Calculated properties

1. MoNb<sub>2</sub>Te<sub>4</sub> (P6<sub>3</sub>/m): r2SCAN+rVV10 density 7.37 g/cm³, energy above competing phases 29 meV/atom, cohesive energy 4.67 eV/atom